Computed values

formula	symmetry	system	theory	remark	formation energy [eV]
WSSe	P-6m2	neutral Se vacancy, 24-atom cell, from the pure elements	PBEsol	doubtful: it includes the strain energy of another functional's geometry	2.72
CaF2	I4/mmm	neutral Ca vacancy, under +1% of biaxial strain in the (001) plane, 24-atom cell, Ca-rich	PBE	-	13.49
rhombohedral BeTiCTe	R3m	neutral Be monovacancy (V_Be), pure-element reservoirs, 28-atom supercell	PBEsol	-	-0.02
tetragonal YPtCd	I4mm	neutral interstitial C atom (C_i), pure-element reservoirs, 27-atom supercell	PET-OMat-S (machine-learned potential)	-	2.05
CsKTl2O2	P-1	neutral Cs interstitial, 36-atom cell, from the pure elements	AM05	doubtful: it includes the strain energy of another functional's geometry	1.69
Ge5C	P3m1	neutral He interstitial, 24-atom cell, Ge-rich	r2SCAN	-	0.90
monoclinic Mg5CdO6	C2/m	neutral Mg monovacancy (V_Mg) (site 2 of 3), pure-element reservoirs, 36-atom supercell	MACE-MPA-0 (machine-learned potential)	-	5.54
nitratine (sodium nitrate)	R-3c	neutral N monovacancy (V_N), pure-element reservoirs, 30-atom supercell	PBE	-	2.72